First-principles data

* Ca₄Ag₃Bi₈ (P4̄m2), V(Ca)× (11-fold site), 30-atom cell, from the pure elements: DFT (r2SCAN) (remark: doubtful: it includes the strain energy of another functional's geometry) formation energy 2.23 eV
* Cu₃Ga₃Se₂Te₄ (Cc), V(Ga)× (next to 3 Se and 1 Te), 24-atom cell, from the pure elements: DFT (PBEsol) formation energy 1.92 eV
* HgZn3S4 (R3m), neutral Zn-on-Hg antisite (site 1 of 2), 48-atom cell, from the pure elements: hybrid DFT (HSE06) formation energy -1.68 eV
* La4SbSe2S (Imma), neutral Sb-on-S antisite, 32-atom cell, from the pure elements: DFT (r2SCAN) formation energy 1.82 eV
* RbK₄CuSb₂ (R3̄m), Oᵢ×, 32-atom cell, from the pure elements: MS0 (remark: doubtful: it includes the strain energy of another functional's geometry) formation energy -2.53 eV
* Sc4InAlN6 (Pmm2), neutral N vacancy (site 2 of 6), 48-atom cell, from the pure elements: PET-OMAD-S (machine-learned potential) formation energy 3.96 eV
* Zr₅C₄N (Immm), V(C)× (site 2 of 2), 30-atom cell, from the pure elements: DFT (PBEsol) formation energy 1.17 eV
* WMoS3Se, neutral S vacancy (site 3 of 3) in a sheet, 36-atom cell, from the pure elements: PET-MAD-S 1.6 (machine-learned potential) formation energy 3.23 eV